Relaxed structures from a DFT study of these cases:
- an N vacancy with added 2 H near the interface of Al2SiO5 on GaN(0001)
- an N vacancy near the interface of Al2SiO5 on GaN(0001)

They can include metastable forms and reference structures, such as a clean host or a free molecule. Learned potentials proposed many of the starting structures, and made any amorphous part.

A periodic cell (Al30Ga75H6N74O76Si15, charge +3), relaxed in r2SCAN:
276
Lattice="11.4785 0 0 -0.4415 11.47 0 0.5053 -0.5656 23.5528" pbc="T T T"
N 3.593 0.912 0.032
N 0.471 1.648 0.047
N 0.998 10.125 0.028
N 2.697 3.948 0.079
N 8.072 5.543 0.081
N 10.28 7.835 0.055
N 7.239 8.593 0.064
N 9.383 10.856 0.083
Ga 8.465 0.708 0.509
Ga 5.39 1.482 0.489
Ga 7.573 3.725 0.549
Ga 3.637 7.521 0.534
Ga 10.693 2.993 0.639
Ga 4.508 4.505 0.567
Ga 1.414 5.282 0.612
Ga 9.877 5.993 0.598
Ga 6.695 6.813 0.631
Ga 0.584 8.319 0.642
Ga 5.85 9.824 0.565
Ga 2.815 10.545 0.587
Ga 2.244 2.179 0.679
Ga 8.942 9.067 0.728
Ga -0.329 11.365 0.705
N 8.469 0.676 2.493
N 5.395 1.435 2.486
N 7.597 3.732 2.52
N 4.509 4.492 2.549
N 3.613 7.549 2.537
N 5.844 9.87 2.536
N 2.29 2.182 2.619
N 10.686 2.97 2.592
N 1.422 5.288 2.575
N 9.823 6.03 2.567
N 6.718 6.8 2.593
N 0.558 8.322 2.586
N 8.943 9.088 2.649
N 2.753 10.609 2.564
N -0.35 11.366 2.631
Ga 5.832 3.225 3.143
Ga 6.714 0.173 3.162
Ga 3.643 0.916 3.182
Ga 0.518 1.688 3.228
Ga 8.907 2.459 3.164
Ga 2.747 3.995 3.167
Ga 11.139 4.759 3.198
Ga 8.044 5.519 3.172
Ga 4.942 6.28 3.167
Ga 1.879 7.053 3.223
Ga 10.271 7.804 3.224
Ga 7.152 8.583 3.202
Ga 4.078 9.325 3.161
Ga 0.995 10.102 3.22
Ga 9.348 10.885 3.218
N 6.715 0.167 5.144
N 8.913 2.455 5.136
N 5.831 3.233 5.119
N 2.739 3.994 5.146
N 8.041 5.521 5.144
N 4.94 6.285 5.144
N 4.066 9.336 5.144
N 3.626 0.927 5.189
N 0.521 1.684 5.19
N 11.137 4.752 5.158
N 1.863 7.06 5.188
N 10.256 7.823 5.187
N 7.142 8.589 5.17
N 0.976 10.113 5.188
N 9.357 10.88 5.176
Ga 5.415 1.462 5.729
Ga 2.279 2.228 5.743
Ga 7.595 3.737 5.75
Ga 11.559 -0.1 5.815
Ga 8.48 0.68 5.782
Ga 10.674 2.974 5.766
Ga 4.506 4.505 5.753
Ga 1.42 5.268 5.774
Ga 9.809 6.028 5.761
Ga 6.704 6.794 5.762
Ga 3.638 7.56 5.795
Ga 0.541 8.332 5.815
Ga 8.908 9.093 5.786
Ga 5.813 9.852 5.79
Ga 2.745 10.585 5.768
N 8.479 0.676 7.749
N 5.395 1.478 7.739
N 10.685 2.97 7.733
N 7.591 3.73 7.721
N 4.499 4.501 7.73
N 1.426 5.264 7.742
N 9.821 6.027 7.72
N 6.697 6.793 7.733
N 11.547 -0.103 7.803
N 2.272 2.223 7.775
N 3.636 7.57 7.768
N 0.55 8.361 7.792
N 8.895 9.092 7.76
N 5.782 9.86 7.772
N 2.74 10.612 7.802
Ga 3.622 0.946 8.058
Ga 6.711 0.171 8.327
Ga 8.922 2.468 8.347
Ga 11.139 4.75 8.337
Ga 8.044 5.526 8.306
Ga 10.239 7.819 8.326
Ga 0.492 1.685 8.372
Ga 5.832 3.273 8.362
Ga 2.753 4.019 8.375
Ga 4.942 6.272 8.382
Ga 1.873 7.05 8.357
Ga 7.12 8.578 8.371
Ga 9.325 10.857 8.426
Ga 4.04 9.325 8.479
Ga 0.976 10.146 8.455
N 8.061 5.523 10.244
N 6.657 0.209 10.264
N 8.944 2.475 10.305
N 11.16 4.736 10.313
N 1.872 7.042 10.305
N 10.23 7.798 10.281
N 7.067 8.579 10.332
H 3.636 1.288 10.367
N 0.503 1.669 10.359
N 5.826 3.271 10.36
N 2.752 4.01 10.374
N 4.949 6.204 10.355
N 9.268 10.848 10.435
N 4.001 9.264 10.488
N 0.947 10.166 10.465
Ga 9.813 6.017 10.838
Ga 0.484 8.272 10.839
Ga 5.464 1.511 10.886
Ga 2.209 2.284 10.911
Ga 7.637 3.769 10.912
Ga 1.416 5.301 10.932
Ga 6.716 6.762 10.89
Ga 11.459 -0.087 11.05
Ga 8.414 0.737 10.983
Ga 10.676 2.992 10.963
Ga 8.847 9.007 11.012
Ga 5.783 9.885 10.975
Ga 4.505 4.489 11.095
Ga 3.647 7.405 11.084
Ga 2.544 9.962 11.541
H 8.883 8.532 12.47
O 1.147 8.541 12.575
O 5.069 1.425 12.693
O 7.87 3.852 12.73
O 9.888 5.76 12.716
O 6.87 6.364 12.674
O 5.991 10.557 12.651
O 8.512 1.199 12.811
O 2.186 2.059 12.751
O 1.249 5.456 12.846
O 11.148 0.31 12.934
O 11.075 3.146 12.911
O 3.617 7.022 12.879
H 5.428 0.547 12.98
O 4.228 4.025 12.97
O 3.354 10.398 13.084
Al 11.2 4.848 13.466
Al 8.283 5.485 13.476
Al 0.587 1.75 13.556
Al 3.755 2.182 13.689
Al 9.55 0.189 13.829
Al 2.314 6.489 13.859
Al 8.266 2.603 13.988
O 8.187 10.137 13.954
Si 0.603 8.789 14.093
Si 6.495 10.125 14.106
Al 6.384 6.998 14.277
O 10.524 8.739 14.279
Si 4.388 4.643 14.511
O 6.035 8.641 14.488
O 8.173 6.966 14.632
O 1.311 10.143 14.577
Si 2.823 10.759 14.564
O 3.288 0.872 14.752
O 8.877 4.3 14.822
Al 8.875 8.602 14.762
O 5.636 5.54 14.856
O 1.198 7.458 14.905
O 6.872 2.47 14.965
O 3.05 5.429 15.134
O 6.489 -0.301 15.21
O 9.392 1.329 15.172
O 0.647 1.635 15.236
O 4.095 3.167 15.201
O 11.225 5.242 15.239
Si 9.83 4.744 16.038
O 3.57 10.288 15.971
O 8.669 9.352 16.274
Al 0.154 6.772 16.359
Si 6.646 2.456 16.527
Al 5.653 -0.374 16.726
Al 1.171 0.92 16.667
O 5.323 1.507 16.87
Al 3.699 2.405 16.871
O 10.157 3.393 16.889
O 9.689 6.116 16.897
Al 9.511 1.484 16.953
O 1.774 3.513 17.002
Al 2.813 5.049 17.029
O 0.836 10.675 16.959
O 6.599 3.91 17.181
O 11.206 8.233 17.189
O 7.784 1.639 17.444
O 1.486 6.218 17.38
O 2.753 1.034 17.453
Al 2.692 10.675 17.549
O 3.901 6.61 17.697
O 6.722 6.8 17.688
Si 8.187 9.734 17.723
O 6.565 10.129 17.726
Al 0.265 3.267 17.802
O 4.034 3.907 17.799
O 11.327 1.427 17.882
Si 0.39 9.447 17.942
O 9.409 -0.221 18.061
Al 8.434 6.736 18.205
O 2.012 9.067 18.24
O 4.268 10.837 18.302
Si 5.346 6.91 18.512
Al 2.433 7.344 18.469
Al 5.617 4.103 18.61
O 8.52 8.471 18.68
Al 10.725 0.151 19.223
O 11.32 4.134 19.232
O 8.825 5.312 19.235
O 5 8.317 19.248
Al 5.518 10.056 19.244
O 11.145 10.144 19.169
Al 7.556 1.719 19.358
O 9.167 2.55 19.363
O 5.431 5.608 19.54
O 6.213 2.799 19.611
Si 9.734 4.086 19.677
O 7.171 0.045 19.938
O 2.063 6.932 20.049
O 10.662 0.893 20.88
O 5.385 10.024 21.091
O 1.72 -0.397 21.26
O 7.674 1.96 21.318
O 1.411 2.549 21.284
O 10.074 3.788 21.298
O 2.332 4.709 21.302
O 9.382 7.291 21.28
O 6.361 7.498 21.349
O 2.941 9.045 21.346
O 8.071 9.831 21.344
O 4.617 2.6 21.399
O 0.242 8.622 21.437
Si 6.246 2.918 21.511
Al 0.45 4.217 21.54
O 6.699 4.463 21.484
Al 5.682 5.872 21.511
O 0.261 6 21.46
Si 2.436 6.334 21.494
O 4.063 6.676 21.49
Al 4.617 8.441 21.547
Si 6.796 10.792 21.484
Al 9.432 2.113 21.574
Al 0.826 0.972 21.739
Al 7.937 8.121 21.728
Al 3.05 3.184 21.78
Si 10.869 7.299 21.845
Si 1.522 9.576 21.799
H 4.05 0.345 22.563
H 8.534 4.989 22.613
H 9.884 10.21 22.616
N 7.195 -0.353 23.258
N 6.321 2.677 23.412
N 2.318 6.509 23.363
N 9.466 1.914 23.45
N 11.689 4.153 23.498
N 5.478 5.706 23.528
N 4.631 8.729 23.504

A periodic cell (Al30Ga75H6N74O76Si15, charge +3), relaxed in r2SCAN:
276
Lattice="11.4785 0 0 -0.4415 11.47 0 0.5053 -0.5656 23.5528" pbc="T T T"
N 3.614 0.927 0.047
N 7.273 8.59 0.001
N 1.038 10.143 0.033
N 0.491 1.671 0.056
N 2.715 3.963 0.106
N 8.094 5.546 0.054
N 10.325 7.847 0.054
N 9.417 10.873 0.066
N 4.982 6.266 0.346
Ga 8.505 0.735 0.491
Ga 5.415 1.47 0.504
Ga 7.592 3.722 0.537
Ga 10.709 3.009 0.643
Ga 1.444 5.304 0.649
Ga 9.904 6.009 0.613
Ga 6.788 6.846 0.64
Ga 3.612 7.588 0.563
Ga 5.918 9.847 0.571
Ga 2.837 10.583 0.621
Ga 2.258 2.184 0.701
Ga 4.491 4.441 0.673
Ga 0.61 8.349 0.669
Ga 8.971 9.087 0.702
Ga -0.302 11.383 0.706
N 8.496 0.692 2.475
N 5.42 1.439 2.488
N 7.615 3.744 2.511
N 5.881 9.879 2.532
N 2.306 2.194 2.626
N 10.703 2.988 2.586
N 4.523 4.493 2.623
N 1.443 5.306 2.593
N 9.84 6.046 2.565
N 6.749 6.814 2.604
N 3.645 7.571 2.566
N 0.583 8.341 2.597
N 8.967 9.101 2.622
N 2.782 10.62 2.573
N -0.323 11.374 2.624
Ga 6.747 0.189 3.172
Ga 3.664 0.931 3.204
Ga 0.529 1.698 3.235
Ga 8.928 2.47 3.17
Ga 5.868 3.212 3.176
Ga 2.743 4 3.212
Ga 11.153 4.771 3.213
Ga 8.075 5.512 3.191
Ga 4.971 6.293 3.207
Ga 1.89 7.069 3.248
Ga 10.291 7.822 3.234
Ga 7.189 8.608 3.219
Ga 4.115 9.362 3.194
Ga 1.022 10.122 3.246
Ga 9.373 10.899 3.218
N 6.733 0.178 5.136
N 8.922 2.467 5.127
N 5.843 3.229 5.131
N 8.055 5.526 5.148
N 3.636 0.94 5.167
N 0.522 1.695 5.174
N 2.749 4.015 5.153
N 11.148 4.768 5.156
N 4.962 6.296 5.155
N 1.884 7.079 5.189
N 10.283 7.835 5.181
N 7.173 8.593 5.166
N 4.089 9.356 5.157
N 1.005 10.128 5.194
N 9.377 10.889 5.167
Ga 2.286 2.233 5.749
Ga 11.583 -0.089 5.828
Ga 8.497 0.69 5.792
Ga 5.408 1.452 5.768
Ga 10.682 2.986 5.775
Ga 7.603 3.736 5.777
Ga 4.521 4.508 5.777
Ga 1.429 5.289 5.793
Ga 9.827 6.046 5.78
Ga 6.724 6.804 5.786
Ga 3.656 7.574 5.816
Ga 0.565 8.355 5.841
Ga 8.942 9.103 5.802
Ga 5.848 9.866 5.804
Ga 2.767 10.62 5.82
N 8.499 0.681 7.741
N 5.377 1.451 7.734
N 2.245 2.264 7.691
N 10.673 2.988 7.723
N 7.582 3.725 7.732
N 4.507 4.5 7.729
N 1.422 5.303 7.735
N 9.825 6.045 7.722
N 6.71 6.797 7.733
N 11.583 -0.103 7.798
N 3.651 7.572 7.76
N 0.577 8.379 7.799
N 8.935 9.092 7.756
N 5.836 9.859 7.759
N 2.767 10.639 7.818
Ga 3.58 1.002 8.228
Ga 8.051 5.524 8.315
Ga 6.724 0.184 8.351
Ga 0.492 1.706 8.354
Ga 8.925 2.468 8.372
Ga 5.81 3.227 8.388
Ga 2.737 4.037 8.356
Ga 11.144 4.763 8.35
Ga 4.949 6.272 8.401
Ga 1.89 7.072 8.4
Ga 10.281 7.826 8.369
Ga 7.168 8.574 8.382
Ga 9.36 10.865 8.421
Ga 4.088 9.33 8.46
Ga 1.016 10.15 8.505
H 3.265 1.37 9.875
N 8.065 5.508 10.238
N 6.766 0.166 10.27
N 0.46 1.685 10.32
N 8.931 2.471 10.332
N 5.765 3.15 10.344
N 2.721 4.048 10.326
N 11.157 4.746 10.296
N 1.898 7.063 10.331
N 10.318 7.801 10.311
N 7.173 8.538 10.333
N 4.956 6.196 10.351
N 4.127 9.223 10.412
N 9.351 10.836 10.397
N 1.068 10.186 10.548
Ga 2.174 2.313 10.814
Ga 7.574 3.759 10.864
Ga 9.822 6.021 10.86
Ga 6.722 6.742 10.894
Ga 8.498 0.689 10.98
Ga 10.667 3.007 10.97
Ga 1.403 5.323 10.961
Ga 0.582 8.313 10.973
Ga 8.939 9.009 11.015
Ga 5.889 9.839 10.952
Ga 11.52 -0.081 11.059
Ga 5.557 1.352 11.108
Ga 4.491 4.458 11.052
Ga 3.662 7.432 11.122
H 4.148 0.374 11.308
Ga 2.882 10.32 11.367
H 9.081 8.716 12.51
O 2.281 1.972 12.623
O 5.961 10.454 12.636
O 7.602 3.816 12.705
O 9.787 5.659 12.701
O 6.81 6.359 12.672
O 1.149 5.441 12.846
O 0.9 8.164 12.792
O 11.109 0.323 12.899
O 8.418 1.068 12.851
O 5.566 1.834 12.896
O 11.131 3.122 12.855
O 4.12 4.073 12.888
O 3.544 6.945 12.878
O 3.309 9.904 13.081
Al 0.649 1.729 13.461
Al 7.224 2.268 13.474
Al 11.125 4.795 13.49
Al 8.185 5.434 13.504
Al 3.896 2.163 13.574
Al 2.101 6.644 13.789
Al 9.535 0.12 13.915
O 8.091 10.065 14.038
Si 6.397 10.066 14.117
Si 0.482 8.802 14.228
Al 6.291 6.99 14.271
Si 4.203 4.706 14.413
Si 2.845 10.626 14.434
O 3.532 0.72 14.457
O 5.874 8.61 14.541
O 10.425 8.863 14.545
O 1.246 10.205 14.487
O 8.073 7.008 14.615
O 5.484 5.542 14.825
O 8.723 4.453 14.862
Al 8.759 8.603 14.905
O 0.861 1.706 15.125
O 4.009 3.178 15.103
O 2.869 5.45 15.057
O 1.108 7.522 15.107
O 6.438 -0.359 15.249
O 7.247 2.268 15.153
O 11.176 5.202 15.263
O 9.819 0.657 15.511
O 3.485 10.216 15.926
Si 9.74 4.712 16.012
Al 0.955 0.763 16.513
Al 11.52 6.734 16.459
O 8.464 9.16 16.482
Si 6.664 2.391 16.594
Al 5.509 -0.34 16.691
Al 3.502 2.417 16.738
O 5.255 1.527 16.839
O 10.065 3.318 16.823
O 1.736 3.481 16.926
Al 2.7 5.038 16.899
O 9.672 6.081 16.932
O 0.668 10.539 16.923
Al 9.447 1.323 17.025
O 2.614 0.948 17.213
O 6.565 3.876 17.16
O 1.422 6.171 17.43
Al 2.549 10.627 17.424
O 3.848 6.607 17.476
O 6.722 6.828 17.522
O 11.075 8.112 17.457
O 7.749 1.63 17.621
Al 11.677 3.215 17.67
O 3.934 3.895 17.711
O 11.277 1.377 17.877
Si 8.086 9.701 17.906
O 6.489 10.206 17.916
Si 0.311 9.388 18.029
O 9.358 -0.307 18.225
Al 8.419 6.76 18.157
Si 5.292 6.916 18.216
O 1.956 9.034 18.226
O 4.108 10.823 18.257
Al 2.425 7.319 18.398
Al 5.49 4.05 18.49
O 8.365 8.421 18.891
O 11.313 4.201 19.054
O 4.874 8.209 19.103
Al 5.267 9.909 19.161
Al 10.717 0.149 19.273
O 8.774 5.353 19.275
O 5.379 5.633 19.305
O 11.183 10.169 19.271
Al 7.566 1.937 19.468
O 9.221 2.621 19.456
Si 9.797 4.178 19.637
O 6.152 2.97 19.691
O 2.245 6.939 20.027
O 7.428 0.379 20.265
O 10.691 0.95 20.905
Al 5.594 6.043 21.002
O 5.481 10.027 20.956
O 1.761 -0.349 21.292
O 1.439 2.587 21.316
O 10.216 3.91 21.262
O 2.436 4.715 21.328
O 9.482 7.242 21.285
O 6.39 7.547 21.266
O 3.011 9.133 21.344
O 7.718 2.511 21.397
O 0.325 8.637 21.434
O 8.141 9.82 21.364
Al 9.47 2.242 21.518
O 4.597 2.41 21.461
O 0.468 6.065 21.488
Si 2.426 6.344 21.507
Si 6.882 10.8 21.475
Si 6.139 3.003 21.597
Al 0.535 4.238 21.596
O 4.1 6.728 21.604
Al 8.014 8.107 21.622
Al 4.644 8.52 21.636
Al 0.836 1.007 21.747
O 6.143 4.631 21.743
Al 3.092 3.164 21.807
Si 1.575 9.627 21.808
Si 10.961 7.321 21.857
H 4.072 0.384 22.578
H 8.604 5.019 22.587
H 9.911 10.237 22.598
N 7.224 -0.354 23.252
N 9.492 1.945 23.416
N 2.35 6.533 23.4
N 6.305 2.693 23.477
N 11.725 4.183 23.52
N 4.677 8.77 23.532

A periodic cell (Al30Ga75H6N74O76Si15, charge +2, net moment 1 μB), relaxed in r2SCAN:
276
Lattice="11.4785 0 0 -0.4415 11.47 0 0.5053 -0.5656 23.5528" pbc="T T T"
N 3.603 0.915 0.028
N 0.48 1.651 0.045
N 1.008 10.126 0.029
N 2.707 3.951 0.08
N 8.087 5.548 0.075
N 10.291 7.837 0.054
N 7.25 8.603 0.053
N 9.396 10.861 0.077
Ga 8.475 0.708 0.508
Ga 5.4 1.489 0.489
Ga 3.653 7.526 0.542
Ga 10.706 2.992 0.648
Ga 7.583 3.733 0.552
Ga 4.519 4.509 0.57
Ga 1.425 5.281 0.621
Ga 9.89 5.997 0.604
Ga 6.71 6.82 0.628
Ga 0.593 8.323 0.647
Ga 5.859 9.828 0.564
Ga 2.828 10.547 0.586
Ga 2.256 2.181 0.681
Ga 8.954 9.071 0.725
Ga -0.316 11.369 0.71
N 8.494 0.679 2.487
N 5.417 1.443 2.478
N 7.619 3.74 2.517
N 4.525 4.498 2.546
N 3.632 7.555 2.54
N 5.863 9.873 2.532
N 2.31 2.185 2.614
N 10.711 2.973 2.596
N 1.443 5.29 2.578
N 9.846 6.034 2.569
N 6.739 6.805 2.587
N 0.579 8.325 2.588
N 8.965 9.091 2.644
N 2.774 10.612 2.557
N -0.326 11.37 2.633
Ga 5.852 3.233 3.143
Ga 6.737 0.178 3.156
Ga 3.664 0.919 3.183
Ga 0.545 1.69 3.242
Ga 8.93 2.463 3.166
Ga 2.767 3.995 3.18
Ga 11.161 4.762 3.21
Ga 8.067 5.526 3.178
Ga 4.963 6.284 3.172
Ga 1.9 7.055 3.232
Ga 10.293 7.809 3.231
Ga 7.174 8.587 3.204
Ga 4.096 9.334 3.171
Ga 1.021 10.107 3.23
Ga 9.373 10.887 3.221
N 6.753 0.171 5.123
N 8.947 2.463 5.131
N 5.861 3.248 5.107
N 8.072 5.532 5.144
N 4.966 6.292 5.144
N 4.091 9.348 5.148
N 3.661 0.932 5.166
N 0.557 1.686 5.198
N 2.764 3.99 5.153
N 11.167 4.758 5.165
N 1.891 7.058 5.191
N 10.29 7.828 5.188
N 7.175 8.591 5.166
N 1.012 10.117 5.193
N 9.393 10.881 5.174
Ga 5.447 1.468 5.716
Ga 7.626 3.745 5.747
Ga 11.594 -0.099 5.829
Ga 8.516 0.685 5.775
Ga 2.324 2.214 5.776
Ga 10.71 2.976 5.777
Ga 4.53 4.511 5.761
Ga 1.453 5.267 5.796
Ga 9.841 6.035 5.775
Ga 6.73 6.799 5.771
Ga 3.663 7.569 5.802
Ga 0.576 8.336 5.828
Ga 8.941 9.095 5.796
Ga 5.847 9.861 5.782
Ga 2.778 10.611 5.798
N 8.535 0.684 7.734
N 5.47 1.494 7.671
N 10.728 2.974 7.739
N 7.636 3.748 7.71
N 4.52 4.51 7.733
N 9.859 6.036 7.729
N 6.721 6.798 7.738
N 11.587 -0.107 7.812
N 2.322 2.201 7.782
N 1.464 5.261 7.761
N 3.664 7.581 7.766
N 0.592 8.358 7.796
N 8.936 9.091 7.765
N 5.83 9.868 7.752
N 2.774 10.637 7.812
Ga 3.718 0.964 8.198
Ga 6.763 0.186 8.299
Ga 8.958 2.477 8.345
Ga 5.872 3.284 8.337
Ga 8.079 5.54 8.312
Ga 0.535 1.684 8.39
Ga 2.778 3.991 8.401
Ga 11.173 4.754 8.358
Ga 4.957 6.283 8.398
Ga 1.909 7.05 8.388
Ga 10.287 7.825 8.357
Ga 7.157 8.584 8.373
Ga 9.364 10.86 8.432
Ga 4.082 9.343 8.458
Ga 1.011 10.136 8.479
H 4.025 1.161 9.932
N 6.734 0.22 10.235
N 8.088 5.544 10.248
N 8.951 2.493 10.299
N 5.857 3.308 10.331
N 11.183 4.741 10.332
N 1.913 7.021 10.331
N 10.289 7.806 10.302
N 7.107 8.582 10.337
N 0.463 1.663 10.374
N 2.766 3.921 10.391
N 4.936 6.243 10.369
N 4.044 9.343 10.444
N 9.291 10.846 10.434
N 0.946 10.123 10.511
Ga 5.497 1.521 10.775
Ga 7.647 3.787 10.902
Ga 9.842 6.035 10.857
Ga 6.719 6.767 10.881
Ga 0.56 8.257 10.937
Ga 5.834 9.913 10.945
Ga 8.45 0.749 10.97
Ga 2.189 2.172 10.993
Ga 10.672 3.002 10.975
Ga 1.458 5.265 10.959
Ga 8.893 9.004 11.015
Ga 11.47 -0.099 11.067
Ga 4.506 4.496 11.084
Ga 3.648 7.498 11.127
Ga 2.69 10.423 11.343
H 8.947 8.571 12.49
O 4.973 1.418 12.569
O 5.957 10.59 12.635
O 7.847 3.856 12.725
O 9.866 5.767 12.737
O 6.844 6.358 12.664
O 0.985 8.156 12.739
O 8.489 1.2 12.805
O 11.113 0.316 12.947
H 5.358 0.558 12.88
O 2.089 2.216 12.851
O 10.981 3.145 12.942
O 1.245 5.399 12.867
O 3.614 7.013 12.899
O 4.225 4.032 12.952
O 3.324 10.202 13.051
Al 11.18 4.845 13.474
Al 8.25 5.489 13.478
Al 0.519 1.772 13.588
Al 3.721 2.2 13.657
Al 9.513 0.183 13.829
Al 2.205 6.602 13.813
Al 8.225 2.602 13.976
O 8.138 10.138 13.964
Si 6.443 10.136 14.089
Si 0.521 8.741 14.173
Al 6.316 6.99 14.251
O 10.455 8.768 14.434
Si 4.3 4.675 14.483
O 5.999 8.643 14.452
O 1.251 10.136 14.496
Si 2.793 10.697 14.487
O 3.303 0.812 14.634
O 8.107 6.959 14.64
O 8.81 4.298 14.835
Al 8.786 8.598 14.792
O 6.817 2.451 14.942
O 5.565 5.548 14.855
O 2.977 5.471 15.111
O 1.157 7.477 15.064
O 6.436 -0.312 15.211
O 9.339 1.317 15.178
O 4.014 3.183 15.18
O 0.581 1.609 15.264
O 11.184 5.228 15.255
O 3.506 10.251 15.935
Si 9.783 4.733 16.032
O 8.574 9.332 16.308
Al 0.101 6.749 16.431
Si 6.574 2.446 16.503
Al 5.581 -0.37 16.71
Al 1.09 0.822 16.651
O 5.241 1.513 16.852
Al 3.587 2.424 16.85
O 10.123 3.37 16.865
O 9.643 6.099 16.904
O 0.762 10.58 16.933
Al 9.451 1.492 16.953
O 1.781 3.483 16.965
Al 2.788 5.06 16.991
O 6.554 3.899 17.163
O 2.686 0.981 17.383
O 7.716 1.627 17.428
O 1.446 6.17 17.433
O 11.132 8.153 17.358
Al 2.636 10.625 17.502
Al 0.254 3.233 17.74
O 3.871 6.622 17.703
O 6.693 6.796 17.708
O 6.503 10.138 17.746
O 3.993 3.913 17.794
Si 8.121 9.732 17.756
O 11.291 1.398 17.872
Si 0.342 9.411 18.001
O 9.354 -0.226 18.086
Al 8.407 6.735 18.222
O 1.972 9.044 18.266
O 4.199 10.818 18.282
Si 5.313 6.911 18.524
Al 2.392 7.317 18.487
Al 5.579 4.1 18.594
O 8.46 8.472 18.719
Al 10.681 0.167 19.227
O 11.311 4.111 19.165
O 8.821 5.304 19.243
Al 5.455 10.066 19.245
O 11.128 10.177 19.205
Al 7.536 1.728 19.339
O 9.156 2.538 19.307
O 4.97 8.314 19.277
O 5.4 5.599 19.544
O 6.206 2.818 19.612
Si 9.74 4.067 19.642
O 7.124 0.069 19.941
O 2.058 6.934 20.084
O 10.655 0.9 20.887
O 5.371 10.032 21.094
O 1.726 -0.398 21.267
O 7.687 1.978 21.305
O 1.416 2.55 21.284
O 10.091 3.761 21.262
O 2.331 4.711 21.315
O 9.384 7.316 21.276
O 6.369 7.502 21.343
O 8.062 9.853 21.328
O 4.624 2.609 21.402
O 0.22 5.978 21.449
O 0.254 8.614 21.437
O 2.948 9.046 21.351
Si 6.254 2.931 21.504
O 6.715 4.473 21.483
Al 5.696 5.875 21.511
Si 2.46 6.332 21.513
O 4.078 6.674 21.5
Al 4.624 8.439 21.538
Si 6.782 10.806 21.476
Al 9.436 2.11 21.589
Al 0.451 4.213 21.555
Al 0.828 0.972 21.736
Al 7.939 8.143 21.715
Al 3.055 3.185 21.784
Si 10.869 7.295 21.842
Si 1.528 9.574 21.803
H 4.06 0.348 22.56
H 8.551 4.995 22.607
H 9.903 10.215 22.611
N 7.2 -0.345 23.251
N 6.333 2.685 23.406
N 2.326 6.51 23.367
N 9.475 1.919 23.457
N 11.698 4.152 23.503
N 5.492 5.711 23.528
N 4.642 8.73 23.499
